Calculated properties

We ran r²SCAN on RbSrF3 (space group P4/mbm) and found that its energy separation between the two highest valence bands is 0.00 eV.
We ran r²SCAN on UNiB4 (space group I4/mmm) and found that its magnetic moment is 0.00 Bohr magnetons per atom.